Relaxed structures from a DFT study of interstitial O near the interface of amorphous ZrO2 on amorphous Al2O3

They can include metastable forms and reference structures, such as a clean host or a free molecule. Learned potentials proposed many of the starting structures, and made any amorphous part.

A periodic cell (Al52O159Zr40, charge +2), relaxed in r2SCAN:
251
Lattice="11 0 0 0 11 0 0 0 23.5601" pbc="T T T"
O 0.679 4.501 0.14
Al 3.272 7.129 0.102
Zr 0.002 6.551 0.178
Zr 4.596 2.223 0.41
Zr 1.087 9.459 0.366
O 9.578 3.092 0.524
O 7.021 7.217 0.546
O 2.294 0.134 0.582
O 3.721 5.401 0.56
Zr 8.106 1.769 0.813
O 10.045 8.278 1.036
Zr 7.988 8.898 1.048
Zr 4.453 9.971 1.077
O 1.619 7.56 1.322
O 4.344 7.766 1.447
O 8.579 10.911 1.416
O 7.432 4.957 1.582
O 0.821 1.92 1.662
O 6.285 9.806 1.78
Zr 5.362 5.772 1.858
O 4.321 1.031 1.989
O 4.993 3.631 1.992
Zr 10.996 3.78 2.14
O 10.193 5.846 2.111
O 0.71 9.842 2.373
O 6.96 1.575 2.59
Zr 2.063 0.578 2.76
O 3.305 9.834 2.787
O 1.64 4.313 3.007
Zr 10.63 8.092 3.024
O 8.48 8.921 3.108
Zr 2.972 7.892 3.299
Zr 8.318 5.337 3.363
O 3.944 6.117 3.374
O 6.646 6.675 3.376
Zr 7.448 10.756 3.467
Zr 5.193 2.326 3.552
O 9.518 3.598 3.579
O 1.22 7.107 3.932
O 3.3 1.565 4.108
O 9.103 0.747 4.187
O 6.976 3.895 4.185
O 9.394 6.967 4.38
O 6.022 9.533 4.448
O 0.993 0.736 4.483
Zr 2.702 4.9 4.551
O 4.437 3.841 4.668
Zr 7.455 7.92 4.858
Zr 8.389 2.506 5.012
O 10.88 8.986 4.95
O 6.522 1.419 5.155
O 3.43 8.232 5.333
Zr 10.424 10.842 5.508
O 1.791 3.349 5.604
O 8.437 9.71 5.612
O 7.54 5.967 5.685
Zr 5.885 4.69 5.915
Zr 2.379 1.397 5.971
Zr 10.914 7.135 5.992
O 1.593 5.865 6.058
Zr 4.817 9.461 6.143
O 4.199 0.419 6.274
O 10.076 2.008 6.293
O 10.164 5.168 6.254
O 4.187 5.812 6.35
O 7.687 3.458 6.699
O 6.522 8.301 6.664
O 1.366 10.849 6.79
Zr 0.693 4.102 7.124
O 4.873 3.243 7.152
Zr 5.825 1.43 7.371
Zr 2.958 6.966 7.38
O 1.117 8.095 7.365
Zr 8.486 5.272 7.53
O 9.378 7.338 7.634
Zr 7.856 9.684 7.561
O 9.971 10.449 7.56
O 7.845 0.806 7.655
O 1.551 2.342 7.915
O 6.422 5.335 7.933
O 5.862 10.366 7.901
O 3.759 8.761 7.989
Zr 9.604 1.619 8.264
O 9.995 3.764 8.426
O 1.462 5.572 8.434
Zr 0.779 9.852 8.42
O 3.987 1.01 8.885
Zr 5.102 4.249 8.95
O 6.192 2.442 9.16
O 3.985 6.176 9.334
O 0.041 0.725 9.536
O 8.48 9.309 9.494
Zr 4.353 10.068 9.522
O 8.587 5.623 9.569
O 3.226 3.672 9.678
Zr 2.262 1.776 9.761
Zr 9.511 7.455 9.884
O 2.208 10.403 9.856
O 0.241 8.589 10.03
O 8.985 2.18 10.149
O 5.826 8.478 10.148
Zr 2.073 5.324 10.263
O 0.846 3.724 10.605
Zr 9.602 4.09 10.611
O 5.891 10.97 10.649
O 5.694 4.067 10.959
Zr 5.657 1.911 11.055
O 10.642 6.049 11.083
O 2.362 7.172 11.072
Zr 4.56 7.274 11.063
Zr 7.359 9.653 11.176
O 3.737 1.685 11.447
O 3.755 9.161 11.41
Zr 10.225 0.936 11.487
O 8.507 7.86 11.589
Zr 1.615 9.066 11.586
O 1.328 1.501 11.761
O 8.248 0.37 11.937
O 3.607 5.119 12.043
O 8.258 4.46 12.153
Al 6.546 4.814 12.247
O 6.204 6.553 12.188
O 10.241 2.838 12.303
O 10.971 10.161 12.276
Al 0.95 3.277 12.363
Al 10.701 6.318 12.847
Al 2.764 1.289 12.911
O 6.475 2.139 12.912
O 3.598 6.114 12.932
Al 7.575 7.362 13.096
O 6.997 9.112 13.129
O 0.819 4.936 13.209
O 0.866 7.631 13.206
O 2.127 10.509 13.401
Al 8.114 1.36 13.513
O 2.231 2.944 13.585
O 9.068 6.31 13.686
O 4.246 0.691 13.82
O 9.837 0.791 13.837
O 6.572 4.617 14.021
Al 2.254 6.907 14.012
Al 8.381 4.562 14.142
Al 0.319 10.701 14.068
O 3.393 8.239 14.275
Al 5.637 1.558 14.384
O 8.625 2.837 14.465
Al 3.584 10.087 14.458
O 7.03 0.478 14.699
Al 6.876 9.705 14.799
Al 1.54 4.12 14.869
O 4.409 5.883 14.862
O 6.769 7.342 14.871
O 0.858 1.22 15.089
Al 10.22 2.149 15.085
Al 4.91 7.626 15.157
O 5.187 9.496 15.33
Al 5.477 4.565 15.38
O 1.901 5.869 15.376
O 10.818 9.668 15.411
O 10.821 3.875 15.454
O 5.242 2.783 15.615
O 8.222 9.184 15.818
O 8.385 5.209 15.957
O 3.099 10.862 15.984
Al 8.193 7.31 16.061
Al 2.165 1.375 16.25
O 2.371 3.229 16.213
O 9.971 7.079 16.36
O 9.63 1.238 16.495
Al 10.201 5.19 16.613
Al 9.302 10.434 16.55
Al 0.027 8.467 16.698
O 4.375 7.31 16.813
O 5.839 4.874 17.114
Al 2.164 6.23 17.113
Al 4.277 10.367 17.272
Al 5.498 2.397 17.406
O 1.605 7.925 17.37
Al 7.636 4.669 17.537
O 5.314 0.719 17.62
O 7.233 2.851 17.577
O 0.63 5.507 17.606
O 7.369 7.119 17.657
Al 8.514 1.67 17.76
O 10.313 9.691 17.825
O 8 10.993 17.795
O 2.451 1.546 17.961
Al 2.499 3.383 18.017
Al 5.651 7.599 18
O 9.499 4.353 18.095
O 3.151 5.194 18.146
O 5.486 9.319 18.128
O 2.91 10.082 18.422
O 4.361 3.165 18.613
Al 4.872 4.976 18.683
Al 6.806 10.277 18.843
Al 2.086 8.663 18.92
O 1.097 3.548 19.152
O 9.121 2.035 19.346
Al 0.076 5.058 19.278
O 7.577 5.116 19.285
O 5.303 6.592 19.368
Al 10.636 10.373 19.432
Al 2.614 0.511 19.491
Al 7.981 6.954 19.469
O 7.568 8.839 19.642
O 9.714 6.833 19.667
O 0.791 0.635 19.753
Al 8.751 3.806 19.791
O 0.631 8.986 19.862
O 1.085 6.235 20.209
O 3.014 7.909 20.179
O 6.644 0.407 20.276
Al 0.911 2.309 20.403
O 2.673 2.01 20.494
O 5.285 4.439 20.473
Al 3.912 3.212 20.617
Al 10.969 7.551 20.628
O 9.384 10.747 20.579
Al 8.21 1.248 20.719
O 10.187 4.229 20.749
O 3.682 10.631 20.777
O 7.758 3.006 21.039
Al 2.657 6.306 21.037
Al 5.69 6.089 21.199
O 7.242 6.971 21.191
O 2.927 4.525 21.371
Al 7.197 8.718 21.367
Al 3.916 8.869 21.405
Al 5.223 0.269 21.452
O 5.003 2.214 21.616
O 5.61 9.36 21.687
Al 6.326 3.45 21.859
O 4.287 6.948 21.954
O 0.38 2.405 22.109
O 0.037 8.075 22.323
Al 9.479 10.607 22.334
O 8.42 0.996 22.491
Al 10.293 3.849 22.562
O 6.346 5.063 22.601
O 8.34 9.277 22.59
O 1.919 6.356 22.696
O 9.377 5.506 22.943
Al 2.449 4.539 23.141
O 3.074 8.913 23.064
O 0.025 10.954 23.064
O 5.065 0.322 23.234
O 2.712 2.763 23.447
Al 1.223 1.516 23.486
O 6.543 2.684 23.508
Al 7.711 5.703 23.515

A periodic cell (Al52O159Zr40, charge -1, net moment 1 μB), relaxed in r2SCAN:
251
Lattice="11 0 0 0 11 0 0 0 23.5601" pbc="T T T"
O 0.699 4.55 0.142
Al 3.296 7.165 0.06
Zr 0.027 6.601 0.166
Zr 4.623 2.325 0.425
Zr 1.107 9.5 0.375
O 9.594 3.15 0.521
O 3.742 5.444 0.532
O 2.301 0.19 0.563
O 7.072 7.255 0.577
Zr 8.11 1.847 0.788
Zr 8.03 8.938 1.025
Zr 4.472 10.032 0.999
O 10.085 8.329 1.061
O 1.657 7.592 1.259
O 4.379 7.812 1.398
O 8.568 10.985 1.41
O 7.444 5.003 1.617
O 0.837 1.974 1.667
O 6.297 9.837 1.736
Zr 5.372 5.857 1.883
O 4.326 1.142 1.988
O 5.005 3.73 2.009
O 10.226 5.905 2.132
Zr 10.99 3.845 2.164
O 0.774 9.844 2.397
O 6.953 1.68 2.579
O 3.343 9.924 2.671
Zr 2.075 0.63 2.769
O 1.623 4.354 3.052
Zr 10.664 8.077 3.071
O 8.495 8.996 3.118
Zr 3.002 7.994 3.253
Zr 8.284 5.394 3.433
O 3.954 6.202 3.371
O 6.657 6.752 3.395
Zr 7.414 10.831 3.378
Zr 5.172 2.448 3.599
O 9.494 3.629 3.592
O 1.303 7.075 3.888
O 3.316 1.579 4.155
O 6.95 3.985 4.241
O 9.01 0.732 4.297
O 9.411 7.017 4.413
O 0.942 0.81 4.455
O 6.125 9.687 4.519
Zr 2.634 5.082 4.59
O 4.377 3.971 4.689
Zr 7.474 8.026 4.909
O 10.985 8.993 4.973
Zr 8.367 2.549 5.058
O 3.48 8.523 5.132
O 6.452 1.557 5.187
O 1.797 3.476 5.63
Zr 10.427 10.845 5.589
O 7.533 6.048 5.721
O 8.604 9.585 5.766
Zr 2.282 1.477 5.976
Zr 5.794 4.841 5.989
Zr 10.891 7.212 6.124
O 1.578 5.989 6.181
O 10.041 2.033 6.332
O 10.159 5.213 6.27
Zr 4.79 9.524 6.257
O 4.111 0.546 6.4
O 4.149 6.041 6.376
O 7.657 3.505 6.74
O 6.512 8.391 6.701
O 1.273 10.904 6.761
O 4.871 3.432 7.218
Zr 0.707 4.201 7.192
Zr 5.864 1.622 7.4
Zr 8.458 5.295 7.55
O 1.124 8.138 7.538
Zr 7.831 9.814 7.631
O 7.871 0.931 7.707
Zr 2.943 6.967 7.69
O 9.451 7.303 7.709
O 9.969 10.558 7.671
O 1.486 2.389 7.889
O 5.879 10.509 7.899
O 6.406 5.436 7.971
O 3.817 8.804 8.014
Zr 9.628 1.712 8.339
O 9.977 3.808 8.447
Zr 0.802 9.921 8.534
O 4.093 1.208 8.593
O 1.5 5.504 8.569
Zr 5.1 4.402 9.125
O 6.223 2.586 9.2
O 3.973 6.207 9.427
O 8.404 9.278 9.479
O 2.351 10.683 9.521
O 0.088 0.847 9.606
O 8.541 5.625 9.592
Zr 2.253 1.815 9.728
Zr 4.445 10.257 9.722
O 3.177 3.678 9.818
Zr 9.531 7.514 9.906
O 0.107 8.859 10.198
O 5.668 8.617 10.336
O 9.021 2.276 10.361
O 6.173 0.134 10.545
Zr 1.99 5.297 10.528
Zr 9.552 4.236 10.639
O 0.596 3.668 10.788
O 2.216 7.296 10.834
O 3.989 1.34 11.004
O 5.784 4.238 11.048
O 10.655 6.123 11.024
Zr 5.883 2.124 11.182
Zr 7.34 9.62 11.227
Zr 4.313 7.414 11.337
O 3.533 9.366 11.415
O 8.322 7.686 11.482
Zr 10.335 0.869 11.551
O 1.679 1.634 11.742
Zr 1.542 8.891 12.007
O 8.566 0.087 12.107
O 3.391 5.386 12.106
O 5.881 6.507 12.361
Al 0.902 3.181 12.535
O 0.099 10.3 12.515
Al 3.259 1.878 12.686
O 9.221 4.612 12.65
Al 5.166 4.796 12.755
O 6.877 1.81 12.871
O 4.709 2.954 12.935
Al 10.403 6.158 12.888
O 10.521 2.201 13.021
O 0.868 4.954 13.105
Al 7.389 7.241 13.064
O 0.784 7.38 13.144
O 6.941 9.017 13.096
O 3.496 7.55 13.423
Al 2.247 6.249 13.505
O 4.175 0.658 13.624
O 2.237 3.012 13.689
Al 8.148 0.926 13.788
O 2.057 9.843 13.829
O 8.953 6.798 13.897
O 6.663 4.388 13.967
Al 5.599 1.628 14.168
Al 8.369 4.174 14.211
Al 0.407 10.503 14.32
Al 3.624 10.207 14.436
O 4.517 5.399 14.465
O 9.593 0.219 14.596
O 6.731 0.249 14.738
O 8.604 2.498 14.665
Al 4.728 7.231 14.795
Al 6.692 9.444 14.814
O 6.614 7.25 14.868
O 4.917 9.131 14.92
Al 1.618 4.045 15.01
O 0.959 1.061 15.106
Al 10.304 1.983 15.115
O 2.065 5.763 15.24
O 10.882 3.794 15.408
Al 5.564 4.356 15.371
O 10.916 9.403 15.548
O 5.347 2.59 15.702
Al 8.315 7.211 15.734
O 8.173 9.077 15.765
O 8.484 5.018 15.875
O 3.378 0.012 16.004
Al 2.226 1.346 16.285
O 2.451 3.149 16.278
Al 9.368 10.411 16.349
O 9.989 6.928 16.433
Al 10.296 5.111 16.581
O 4.195 7.09 16.56
O 10.019 1.34 16.77
Al 10.987 8.307 16.863
Al 2.417 6.249 16.962
O 5.86 4.826 17.074
O 1.623 7.838 17.434
Al 4.268 10.41 17.392
Al 5.646 2.308 17.48
Al 7.665 4.817 17.51
O 0.821 5.401 17.475
O 7.403 6.938 17.469
O 8.022 0.092 17.611
Al 5.614 7.464 17.627
O 7.344 2.892 17.658
O 5.553 9.228 17.724
Al 8.681 1.72 17.76
O 10.223 9.643 17.839
O 5.407 0.64 17.948
O 2.533 1.503 18.01
Al 2.577 3.365 18.045
O 9.619 4.445 18.146
O 3.213 5.146 18.172
O 2.905 10.056 18.451
O 4.448 3.123 18.648
Al 6.759 10.373 18.609
Al 4.935 4.96 18.658
Al 2.078 8.623 18.927
O 1.164 3.51 19.163
Al 0.188 5.011 19.16
O 5.347 6.642 19.182
O 7.601 5.159 19.286
Al 7.914 7.048 19.334
O 9.203 2.076 19.397
Al 10.621 10.379 19.382
Al 2.618 0.504 19.537
O 7.463 8.935 19.477
O 9.629 7.046 19.638
O 0.802 0.623 19.778
Al 8.789 3.871 19.775
O 0.65 9.018 19.869
O 1.057 6.267 20.145
O 3.033 7.92 20.184
O 6.7 0.402 20.278
Al 0.913 2.296 20.414
O 2.684 2.006 20.549
O 5.277 4.522 20.467
Al 3.925 3.233 20.596
Al 10.93 7.584 20.598
O 9.391 10.756 20.565
Al 8.227 1.289 20.696
O 10.236 4.284 20.746
O 3.735 10.646 20.763
O 7.772 3.055 21.015
Al 2.644 6.316 20.983
Al 5.732 6.174 21.127
O 7.22 7.111 21.09
Al 7.218 8.859 21.232
O 2.921 4.545 21.347
Al 5.272 0.318 21.433
Al 3.958 8.884 21.39
O 5.043 2.278 21.593
O 5.632 9.418 21.733
Al 6.347 3.536 21.818
O 4.323 6.988 21.922
O 0.39 2.434 22.123
O 0.032 8.094 22.311
Al 9.493 10.649 22.31
O 8.454 1.057 22.48
Al 10.317 3.9 22.545
O 6.42 5.154 22.541
O 1.937 6.391 22.649
O 8.335 9.33 22.56
O 9.394 5.55 22.956
O 3.092 8.96 23.036
Al 2.463 4.587 23.119
O 0.022 10.977 23.08
O 5.1 0.429 23.223
Al 1.245 1.572 23.495
O 2.73 2.818 23.451
O 6.565 2.792 23.492
Al 7.738 5.731 23.548

A periodic cell (Al52O159Zr40, charge +2), relaxed in r2SCAN:
251
Lattice="11 0 0 0 11 0 0 0 23.5601" pbc="T T T"
O 0.711 4.506 0.111
Zr 0.023 6.538 0.177
Zr 1.119 9.466 0.302
Zr 4.606 2.221 0.414
O 2.322 0.133 0.518
O 9.603 3.084 0.515
O 3.835 5.355 0.499
O 6.976 7.182 0.526
Zr 8.107 1.784 0.789
O 9.918 8.182 0.997
Zr 7.947 8.864 1.025
Zr 4.431 9.98 1.046
O 1.402 7.628 1.446
O 4.326 7.728 1.434
O 8.537 10.905 1.387
O 0.845 1.904 1.636
O 7.462 4.927 1.563
O 6.247 9.776 1.769
Zr 5.413 5.714 1.877
O 4.308 1.007 1.988
O 5.007 3.602 2.022
Zr 0.015 3.765 2.134
O 10.203 5.752 2.082
O 0.608 9.945 2.266
O 6.955 1.583 2.559
Zr 2.037 0.57 2.748
O 3.22 9.792 2.709
Zr 10.658 8.165 2.922
O 1.675 4.262 3.008
O 8.496 8.939 3.086
Zr 2.981 7.83 3.23
Zr 8.38 5.324 3.339
O 3.96 6.057 3.35
O 6.697 6.643 3.365
Zr 7.451 10.761 3.39
Zr 5.198 2.278 3.572
O 9.569 3.572 3.611
O 1.206 7.049 3.933
O 3.283 1.565 4.109
O 9.082 0.681 4.231
O 7.032 3.893 4.188
O 9.466 6.968 4.323
O 6.104 9.552 4.432
O 1.005 0.698 4.508
Zr 2.767 4.807 4.544
O 4.499 3.803 4.699
Zr 7.519 7.914 4.844
O 10.99 9.032 4.841
Zr 8.408 2.483 5.03
O 6.529 1.43 5.149
O 3.455 8.234 5.18
Zr 10.415 10.803 5.547
O 1.801 3.321 5.653
O 7.62 5.972 5.699
O 8.556 9.55 5.709
Zr 0.141 7.137 5.76
Zr 5.972 4.674 5.918
Zr 2.377 1.354 5.982
O 1.725 5.816 6.055
Zr 4.83 9.396 6.076
O 4.228 0.359 6.231
O 10.094 1.958 6.302
O 4.283 5.814 6.347
O 10.266 5.383 6.436
O 6.497 8.248 6.611
O 7.812 3.498 6.704
O 1.393 10.8 6.841
O 4.995 3.171 7.127
Zr 0.746 4.121 7.204
Zr 5.837 1.296 7.365
Zr 3.008 6.851 7.426
O 1.076 8.012 7.37
O 7.856 0.725 7.61
Zr 8.517 5.335 7.583
Zr 7.905 9.489 7.638
O 10 10.396 7.602
O 3.748 8.709 7.847
O 1.536 2.314 7.94
O 8.996 7.526 7.912
O 6.455 5.298 7.951
O 5.867 10.257 7.952
Zr 9.576 1.591 8.257
O 10.03 3.771 8.443
Zr 0.775 9.784 8.439
O 1.618 5.514 8.508
O 3.948 0.878 8.824
Zr 5.198 4.114 8.93
O 6.176 2.271 9.191
O 4.057 6.073 9.306
Zr 4.309 9.947 9.442
O 0.01 0.704 9.558
O 3.305 3.54 9.588
O 8.571 5.606 9.638
O 8.519 9.488 9.659
Zr 2.22 1.643 9.757
O 2.187 10.448 9.903
Zr 9.444 7.486 9.986
O 8.964 2.189 10.134
O 0.245 8.539 10.112
O 5.864 8.437 10.167
Zr 2.283 5.082 10.334
O 3.089 8.22 10.38
O 0.935 3.647 10.628
Zr 9.599 4.111 10.637
O 5.687 10.86 10.79
O 5.794 4.014 10.934
Zr 4.785 7.036 11
Zr 5.631 1.835 11.105
O 10.626 6.03 11.123
Zr 7.306 9.697 11.256
O 3.682 1.695 11.438
Zr 10.129 0.949 11.474
O 3.63 8.916 11.571
O 8.458 7.913 11.666
Zr 1.414 9.109 11.736
O 1.259 1.417 11.803
O 3.878 5.125 11.825
O 8.114 0.479 11.963
O 2.981 6.26 12.14
O 8.292 4.442 12.206
O 6.31 6.483 12.226
O 10.213 2.813 12.273
Al 6.567 4.706 12.32
O 10.835 10.134 12.346
Al 0.924 3.192 12.393
Al 2.737 1.27 12.912
Al 10.774 6.268 12.882
O 6.397 2.232 12.96
O 1.085 7.527 13.05
O 0.762 4.822 13.227
Al 7.585 7.369 13.18
O 6.944 9.123 13.207
O 2.064 10.504 13.418
Al 8.056 1.433 13.559
O 2.232 2.908 13.585
O 9.126 6.338 13.717
O 4.228 0.65 13.796
O 9.78 0.827 13.843
Al 2.666 6.722 13.943
O 6.604 4.658 14.089
Al 0.258 10.767 14.12
Al 8.399 4.612 14.206
O 3.481 8.281 14.226
Al 5.556 1.599 14.418
O 8.61 2.879 14.498
Al 3.547 10.079 14.492
O 4.324 5.944 14.58
O 6.971 0.537 14.719
Al 1.504 4.122 14.871
O 6.752 7.326 14.923
Al 6.825 9.768 14.861
O 0.807 1.253 15.11
Al 10.181 2.185 15.121
Al 4.896 7.6 15.2
Al 5.339 4.686 15.299
O 1.898 5.879 15.317
O 10.778 9.682 15.411
O 10.792 3.897 15.488
O 5.16 9.542 15.457
O 5.131 2.884 15.557
O 8.188 9.216 15.833
O 8.396 5.261 15.991
O 3.022 10.859 15.978
Al 8.172 7.345 16.109
O 2.338 3.238 16.205
Al 2.137 1.387 16.26
O 9.948 7.124 16.4
O 9.583 1.25 16.498
Al 10.198 5.231 16.645
Al 9.275 10.451 16.569
Al 0.021 8.496 16.706
O 4.313 7.374 16.851
O 5.791 4.926 17.055
Al 2.189 6.279 17.06
Al 4.311 10.351 17.205
Al 5.441 2.464 17.325
O 5.249 0.789 17.417
O 1.596 7.962 17.355
O 7.189 2.886 17.53
Al 7.587 4.692 17.513
O 0.65 5.552 17.597
Al 8.448 1.688 17.744
O 7.329 7.174 17.684
O 7.967 0.005 17.798
O 10.305 9.725 17.83
O 2.412 1.574 17.963
Al 2.474 3.416 18.002
Al 5.591 7.651 18.01
O 9.514 4.379 18.108
O 3.13 5.217 18.121
O 5.505 9.379 18.208
O 2.944 10.101 18.409
O 4.335 3.191 18.583
Al 4.846 5.005 18.639
Al 2.101 8.69 18.895
Al 6.87 10.243 18.9
O 1.095 3.577 19.155
O 9.089 2.054 19.313
Al 0.071 5.083 19.268
O 7.56 5.132 19.264
O 5.283 6.602 19.361
Al 10.645 10.393 19.435
Al 2.623 0.53 19.466
Al 8 6.962 19.45
O 9.733 6.832 19.659
O 7.656 8.848 19.672
O 0.801 0.646 19.758
Al 8.752 3.831 19.768
O 0.639 8.998 19.85
O 3.004 7.923 20.177
O 6.651 0.428 20.267
O 1.075 6.23 20.257
Al 0.923 2.325 20.389
O 5.29 4.429 20.437
O 2.681 2.022 20.486
Al 3.917 3.225 20.588
Al 10.977 7.568 20.625
O 9.392 10.778 20.579
Al 8.218 1.273 20.704
O 10.185 4.228 20.743
O 3.687 10.652 20.775
O 7.771 3.022 21.032
Al 2.659 6.315 21.027
Al 5.736 6.064 21.132
O 7.265 6.969 21.171
Al 5.232 0.292 21.439
O 2.936 4.542 21.362
Al 7.211 8.705 21.37
Al 3.933 8.905 21.355
O 5.002 2.22 21.602
O 5.627 9.371 21.656
Al 6.327 3.448 21.833
O 4.352 6.947 21.896
O 0.394 2.407 22.098
O 0.084 8.087 22.327
Al 9.469 10.619 22.333
O 8.413 1.01 22.481
Al 10.306 3.851 22.545
O 6.379 5.057 22.552
O 8.337 9.283 22.588
O 2.003 6.397 22.754
O 9.392 5.508 22.932
O 3.13 8.886 23.049
O 0.026 10.95 23.046
Al 2.484 4.541 23.131
O 5.09 0.33 23.226
O 2.731 2.767 23.44
Al 1.245 1.519 23.457
O 6.54 2.699 23.497
Al 7.723 5.689 23.492
Al 3.504 7.082 23.523
